[r2SCAN+rVV10] t-ZrO2:Mg (P42/nmc) with 6.25% Mg on the cation sublattice and 3.12% charge-compensating V_O on the O sublattice, lattice-matched to the polar phase's (111) plane under +2% biaxial strain, own minimum-energy orientation, cation disorder from a single Zr30Mg2O62 SQS (remark: the tetragonal cell is distorted, and is tetragonal only on average): ECN(Mg) = 4.8